DFT results

CdZn4MgS6 [C2, no. 5] / MACE-MPA-0 (machine-learned potential) / cell volume per atom 21.6 A^3/atom
Nb2TaZrN4 [P3m1, no. 156] / AM05 / density of electronic states g(E) within roughly 0.2 eV on either side of the Fermi level 0.201 states/eV per atom
RhCoPtAl3 [P4mm] / vdW-DF2 / density of electronic states g(E) within roughly 0.2 eV on either side of the Fermi level 0.390 states/eV per atom / DOS spin polarization near E_F 23.14 % / largest local magnetic moment (spin contribution) 0.739 Bohr magnetons
AuAgSb [P4/nmm, no. 129] / r²SCAN (remark: doubtful: it includes the strain energy of another functional's geometry) / E_form 0.14 eV/atom
TlSbSn2O6 [Amm2, no. 38] / PBE (remark: doubtful: it includes the strain energy of another functional's geometry) / E_form -1.05 eV/atom
ZrSi2O6 [C222, no. 21] / rigid-ion Morse (force field) / cell volume per atom 17.7 A^3/atom
ordered AlSe0.25S0.75 [Pm, no. 6] / PBEsol / softest optical mode frequency at q = 0 (negative if unstable) 65.34 1/cm
Ni2HfSi2 [I4/mmm, no. 139] / r²SCAN / cell volume per atom 13.3 A^3/atom
AlRuAuRh [Pmmm, no. 47], pressure: 9 GPa / PBEsol / cell volume per atom 13.8 A^3/atom
GeSi3 [P3m1] / PBEsol / elastic stiffness constant C33 200.9 GPa / elastic stiffness constant C44 46.13 GPa / Poisson's ratio ν_H in the Hill approximation 0.226 / Vickers hardness (empirical model) 8.875 GPa / longitudinal sound speed in the polycrystalline material 7.247 km s⁻¹ / aggregate shear-wave velocity V_S 4.314 km s⁻¹
ordered Ga0.5Al0.5N [P3m1, no. 156], P3m1 configuration, 12% heteroatomic pairs / PET-MAD-S 1.6 (machine-learned potential) / cell volume per atom 10.9 A^3/atom
ordered W0.5Mo0.5Se2 [P-6m2, no. 187] / PBE+D3(BJ) (remark: without LO-TO splitting) / highest Γ-point phonon frequency 350 1/cm
HgPb3Se4 [R-3m, no. 166] / PET-MAD-S 1.6 (machine-learned potential) / softest optical mode frequency at q = 0 (negative if unstable) 32.91 1/cm
Mg3Zn5Te8 [Pmm2], Pmm2 order with 58% unlike pairs / PET-MAD-S 1.6 (machine-learned potential) / total energy minus that of the Pmm2 configuration in which 54% of pairs are unlike -1.627 meV/atom
ordered W0.5Mo0.5GeSi [Cm, no. 8], +2.4% (010) biaxial strain, out-of-plane dimension fixed / r²SCAN / ⟨d_NN⟩ 2.654 angstrom / shortest Si–X distance (X in the first shell) 2.647 angstrom / largest Si–ligand distance in the first coordination shell 2.829 angstrom
IrRuLi4O6 [C2, no. 5], (010) biaxial strain, ε = +2.4% / TPSS / largest local magnetic moment (spin contribution) 1.671 Bohr magnetons